First-principles data

According to PET-MAD-S 1.6+D3(BJ) (machine-learned potential), GaAlAg2Te4 [I-4, no. 82] has a volume of 30.2 Å³/atom.
At the r²SCAN level, In3FeZr2 [P63/mmc, no. 194] (remark: not the ground state; doubtful) shows a largest spin moment on one atom of 2.943 μB.
At the SOGGA level, Sn3Pb3Cd2S8 [Pmm2, no. 25] (+1.5% strain applied along the [100] axis) shows an energy relative to the unstrained cell of 0.986 meV/atom and a uniaxial stress, positive in tension of 0.965 GPa.
At the r²SCAN level, Cu2Rb2STe [Amm2, no. 38] shows a volume of 34.4 Å³/atom.
According to HSE06, Cd8Te3Se5 [Cm, no. 8] (remark: doubtful: it includes the strain energy of another functional's geometry) has an energy of formation of -0.57 eV/atom.
At the rev-vdW-DF2 level, ZrHfSe6 [Pm, no. 6] shows a density of states within about 0.2 eV of the Fermi level of 0.104 states/eV per atom.
At the LDA level, RuSc2Mg [P4/mmm, no. 123] shows a density of states within about 0.2 eV of the Fermi level of 0.561 states/eV per atom, a mean Fermi velocity of 3.305 10⁵ m/s, a shear modulus (Hill average) of 39.54 GPa, a Young's modulus (Hill average) of 101.5 GPa, an elastic constant C11 of 193.9 GPa and an elastic constant C12 of 44.85 GPa.
At the PBEsol level, SnAuCo2 [P4/mmm, no. 123] ((100) in-plane biaxial strain of +1%) shows a volume of 14.2 Å³/atom.